Calculated properties

4H-SiC:As (P63mc, [As] = 1.0×10²¹ cm⁻³, 2.08% of C sites) (periodic supercell, dopant charge state q = 0, h site next to 4 Si, undoped r2SCAN cell parameters, site point group 3m, SOC not included) was studied in HSE06 on r2SCAN geometries (remark: this method missed its lab check; another form is close in energy, and other methods may prefer it), where its Drude effective mass in the c direction of the dopant-free host with the same number of electrons in rigid bands equals 0.616 mₑ and its in-plane (⊥ c) electron optical mass for the rigid-band host at equal carrier concentration equals 0.364 mₑ.
bromine-doped SnO2 (space group P42/mnm) with 2.08% of the oxygen substituted (1.1×10²¹ dopant atoms/cm³) (periodic array of neutral dopants, at the undoped r2SCAN lattice, site symmetry m, no spin-orbit coupling) was studied in HSE06 on r2SCAN geometries (remark: this method missed its lab check; another form is close in energy, and other methods may prefer it), where its Drude effective mass in the c direction of the dopant-free host with the same number of electrons in rigid bands equals 0.338 mₑ and its in-plane (⊥ c) electron optical mass for the rigid-band host at equal carrier concentration equals 0.416 mₑ.